| crystal | space group | functional | result |
|---|---|---|---|
| Ag3CsTe2 | C2/m | r²SCAN+rVV10 | formation energy from the elements -0.47 eV/atom |
| Ga2Zr2Mg | P4/mbm | r²SCAN | formation energy from the elements -0.57 eV/atom |
| Al6In17YO36 | P1 | r²SCAN | formation energy from the elements -2.28 eV/atom |
| Y2PbO | P4/nmm | r²SCAN | shear modulus 45 GPa; Young's modulus 114 GPa |
| In2Ca | P63/mmc | r²SCAN+rVV10 | volumetric mass density 5.62 g/cm³; cohesive energy E_c 3.10 eV/atom; N(E_F) 0.123 per eV per atom |
| Ga3O7P | R3m | HSE | calculated band gap 5.39 eV |
| Ce4GeTe3 | I4/mmm | r²SCAN+rVV10 | formation energy from the elements -1.53 eV/atom |
| NbPO4 | C2/c | r²SCAN | maximum magnetic moment on an individual atom 1.08 μB; μ_0M_s 0.00 T |